Calculated properties

Crystal, Symmetry, Case, Theory, Remark, Ionization energy [eV], expt.
B1 barium sulfide, -, "(110) surface, d_slab = 20.2 Å", DFT (PBE), -, 3.70, "BaS (cubic, Fm-3m): ionisation energy 4.9 eV (298 K, photoelectric threshold)"
LiGaS2 (lithium thiogallate), -, "thin film exposing the (11-20) face, approximately 8 Å thick, indexed in the ordered unit cell, with Te on the outermost S sites", r²SCAN+rVV10, -, 6.05, -
KO3Br, "R3m, #160", "(11-20) surface, d_slab = 9.1 Å", DFT (PBE), -, 6.53, -
LaBiO2I2, -, two-dimensional structure, TPSS, doubtful, 6.50, -
Sb2Se2S, -, sheet, DFT (PBEsol), doubtful, 5.60, -
rutile germanium dioxide, "P4_2/mnm, #136", "(100) surface, d_slab = 4.5 Å", LAK, -, 9.05, -
InGaSe2, R3m, "sheet, 2 layers", rVV10, doubtful, 5.52, -
Pb2CdS2Se, "P-3m1, #164", "(10-10) surface, d_slab = 14.2 Å", DFT (PBEsol), -, 4.84, -
GaAlNP, "P3m1, #156", "(11-20) surface, d_slab = 6.9 Å", DFT (r2SCAN), -, 5.48, -
N-phase sodium niobate, -, "(11-20) surface, d_slab = 5.5 Å", DFT (PBEsol), -, 5.85, -
Ga2AlP2Sb, P3m1, "(11-20) surface, 6.1 Å film", PW91, -, 5.02, -
GaAlO3, R-3, "(11-20) surface, 4.9 Å film", DFT (PBEsol), -, 6.82, -
In3Se2S, "Cm, #8", "two-dimensional structure, 1-layer", DFT (LDA), doubtful, 5.99, -
SrPbZrTiO6, I-4, "(100) surface, 11.4 Å film", hybrid DFT (HSE06), -, 6.61, -
Ga3PAs2, Imm2, "(100) surface, 5.9 Å film", HSE06@PBE, -, 5.49, -
tetradymite-type Sb2SeTe2, -, "two-dimensional structure, 3-layer stack", PBE+D3(BJ), -, 4.65, -
BiSbS3, -, two-dimensional structure, DFT (PBE), -, 5.95, -
indium aluminum nitride InAlN2, -, "thin film exposing the (11-20) face, ~8 Å thick, indexed on the ordered crystal's axes", DFT (r2SCAN), -, 5.47, -
CdTe (cadmium telluride), -, "thin film exposing the (110) face, thickness ≈ 12 Å", DFT (PBE), -, 5.28, -
orthorhombic cadmium stannate, -, "(010) surface, d_slab = 10.0 Å", DFT (LDA), -, 6.23, -
Y2O3, -, "(0001) film, about 10 Å thick, with Ga for the outermost Y", HSE06@PBE, -, 7.64, -
HfO2 (hafnium oxide), "P4_2/nmc, #137", "(100) surface, d_slab = 7.2 Å", PBE0@PBE, -, 7.56, -
cesium potassium fluoride CsKF2, "P4/mmm, #123", "(110) surface, d_slab = 8.8 Å", RPBE, -, 5.07, -
InAlPSb, "R3m, #160", "(11-20) surface, d_slab = 8.4 Å", DFT (PBEsol), -, 4.86, -